Computed values

Formula	Space group	Theory	Result
AuLaSi₂	Cmcm, no. 63	DFT-r2SCAN	ε2 at 0.5 eV excluding the intraband (Drude) term 66; ε2 at 0.75 eV excluding the intraband (Drude) term 52; ε2 at 1 eV excluding the intraband (Drude) term 38; ε2 at 1.25 eV excluding the intraband (Drude) term 28; ε2 at 1.5 eV excluding the intraband (Drude) term 22; ε2 at 2 eV excluding the intraband (Drude) term 18
Pt₆Ca₂GeP	Pmmn, no. 59	DFT-r2SCAN	worst-axis ρ0λ 25.8 ×10⁻¹⁶ Ω m²